Task: estimate the DD-PBE0 result for the neutral point defect Sb$_{\mathrm{P}}$ in B$_{4}$PAsSb$_{2}$ (I$\bar{4}$2m, No. 121) (40 atoms per supercell).
Answer: theoretical maximum bandgap in the neighbourhood of the Fermi energy 1.187 eV and theoretical energy gap between occupied and unoccupied states 1.187 eV

Task: estimate the MS-B86bl result for Ba4SrAu (P21/m).
Answer: theoretical energy gap between occupied and unoccupied states 0.000 eV

Task: estimate the DFT (PBEsol) result for WMoCrC$_{3}$ (Amm2, No. 38) (remark: doubtful: it relaxed to a cell whose proportions differ from the given one's by over 8%).
Answer: Debye temperature from elastic constants 770.8 K

Q: What does r2SCAN+rVV10 give for Pb$_{7}$S$_{2}$Se$_{2}$Te$_{3}$(100) (P$\bar{1}$, No. 2) (8.9 Å thick film)?
A: The IP is 4.78 eV.